First-principles data

We ran r2SCAN+rVV10 on V4MoC4 (vanadium molybdenum carbide) (I4/m) and found that its DOS within ~0.2 eV of EF is 0.472 states/eV per atom. When MgPtCuGa intermetallic (F-43m) is calculated with MS2, the DOS within ~0.2 eV of EF is 0.297 states/eV per atom and the Fermi-surface average of vF is 10.78 10⁵ m/s. We ran r2SCAN+D3(BJ) on LaAuSn (P63mc) (-2% biaxial strain in the (0001) plane) (remark: doubtful: the average over energy may be far from the value at the Fermi level itself, and can even change the other way) and found that its DOS within ~0.2 eV of EF is 0.359 states/eV per atom. When divanadium trisulfide (V2S3) (R-3c) (under 4 GPa) is calculated with HISS, the DOS within ~0.2 eV of EF is 0.165 states/eV per atom. We ran DFT (LDA) on Al4AsSbBi2 (P2/m) (under 2 GPa) and found that its DOS within ~0.2 eV of EF is 0.425 states/eV per atom. When Hf2GaSb3 (P-4m2) (at 1.5 GPa) is calculated with hybrid DFT (HSE06), the DOS within ~0.2 eV of EF is 0.283 states/eV per atom. When La2Ag4ZnIn3 (Amm2) (+6.75% shear strain between [100] and [010]) is calculated with hybrid DFT (HSE06), the DOS within ~0.2 eV of EF is 0.532 states/eV per atom, the energy difference ΔE with respect to the unstrained lattice is 11.88 meV/atom and the shear stress τ is 2.121 GPa. We ran TPSS on Ir2PtNi intermetallic (I-4m2) (under biaxial strain of +1.5% in the (001) plane, other dimensions fixed) and found that its DOS within ~0.2 eV of EF is 1.240 states/eV per atom and its Fermi-surface average of vF is 3.228 10⁵ m/s. We ran hybrid DFT (HSE06) on Ni2AuIn intermetallic (P4/mmm) (remark: doubtful: the average over energy may be far from the value at the Fermi level itself, and can even change the other way) and found that its DOS within ~0.2 eV of EF is 0.186 states/eV per atom. When Hf2TaNbGe2 (hafnium tantalum niobium germanide) (Immm) (+3% [001]/[010] shear strain) is calculated with hybrid DFT (HSE06), the DOS within ~0.2 eV of EF is 0.330 states/eV per atom, the energy difference ΔE with respect to the unstrained lattice is 4.500 meV/atom and the shear stress τ is 2.637 GPa. When MgSnZn2Te4 (magnesium tin zinc telluride) (C2/m) (in the CdSnZn2Te4 lattice) is calculated with DFT (PBEsol), the DOS within ~0.2 eV of EF is 0.155 states/eV per atom. We ran hybrid DFT (HSE06) on Sr3PdAl3Ge2 (strontium palladium aluminum germanide) (P-62m) (in the Ca3PdAl3Ge2 lattice) (remark: doubtful) and found that its DOS within ~0.2 eV of EF is 0.335 states/eV per atom. We ran HSE12s on Mg4RhAg (P4/mmm) and found that its DOS within ~0.2 eV of EF is 0.236 states/eV per atom. We ran DFT (LDA) on BaAg2Si2 (I4/mmm) and found that its DOS within ~0.2 eV of EF is 0.356 states/eV per atom. We ran DFT (PBEsol) on Cu3Al intermetallic (P63/mmc) and found that its DOS within ~0.2 eV of EF is 0.304 states/eV per atom. When AlBiS2 (P2/c) is calculated with DFT (r2SCAN), the DOS within ~0.2 eV of EF is 0.115 states/eV per atom.